DFT results

crystal; symmetry; case; method; remark; result
PbLu5Y6O18; Pm, monoclinic; -; r2SCAN; -; "calculated density 7.18 g cm⁻³; energy relative to the most stable decomposition products 80 meV/atom; cohesive energy Ec 6.90 eV/atom"
MgHg2Cd8RuS12; P1, triclinic; -; r2SCAN+rVV10; -; bulk modulus B 63 GPa
Mn4AlB4; Immm, orthorhombic; (121) facet; r2SCAN; -; E_vac − EF 4.79 eV
Mn9Pt2B8; Pbam; -; r2SCAN; the magnetic order is undecided; "largest site-resolved magnetic moment 3.31 μ_B; magnetisation μ0M 0.00 T; spin polarization ratio at the Fermi energy (absolute value) 0.00 %; FM stabilisation energy against the most favourable competing order -115 meV per magnetic atom"